DD-r²SCAN gives a F<sub>O</sub>-Zr<sub>Hf</sub> pair in monoclinic HfO<sub>2</sub> [P2<sub>1</sub>/c] (charge-state-specific ground-state geometry) (remark: its two charges lie on unlike sites or axes; not checked against measurements) a trap level E<sub>t</sub> − E<sub>v</sub> (1−/0) of 6.24 eV, a ∂(ε(0/-1) − E<sub>VBM</sub>)/∂P of 17 meV/GPa and a d[E<sub>C</sub> − ε(0/-1)]/dP of -9 meV/GPa.